CdZnS2 (space group No. 8) / PBE0@PBE / calculated band gap 3.23 eV
AgNO2 (space group Imm2), +1.2% uniaxial strain along [100] / HSE06@PBE / calculated band gap 2.82 eV